r2SCAN gives Si: the Si(001) surface with 2 F and 2 O added, structure 4f9a40 an energy from the start of -1.38 eV.